First-principles data

According to HSE, Cl on a lattice site (Cl_Si) in silicon (charge +2, spin 1/2, about C2v symmetry, nucleus: Si with 4 Si at 2.35 to 2.37 Å, 3.54 Å from the atom with the most spin, mean of 4 alike) (remark: the isotropic part lacks core polarization) has an isotropic HFCC of ²⁹Si of -14.1 MHz and a b(²⁹Si) (A∥ = a + 2b) of -0.73 MHz.